Calculated properties

Compound & System & Functional & Remark & log10 of the equilibrium fractional coverage by the intact molecule at 250 °C, ignoring reactions \\
\hline
a-SiO$_{2}$ slab with 4.1 surface OH per nm² & HfCl4 adsorbed on a full inhibitor layer of pivalic acid (bound by tBuCOOH + OH* → C5H9O2* + H2O; 2.8 per nm²), less one molecule per cell,, supercell area 1.45 nm², p$_{gas}$ = 10 Pa & transition-state theory on optB88-vdW//r2SCAN+rVV10 & not checked against measurements; one patch of a glass that a learned potential made; the slab has a lower form; with estimated vibrations & -1.3 \\
bare W(110) slab & HfCl4 adsorbed on a full inhibitor layer of pyrrole (bound by pyrrole → C4H4N* + ½ H2; 4.7 per nm²), less one molecule per cell,, supercell area 1.48 nm², p$_{gas}$ = 10 Pa & transition-state theory on rev-vdW-DF2//r2SCAN+rVV10 & not checked against measurements; with estimated vibrations & -3.0 \\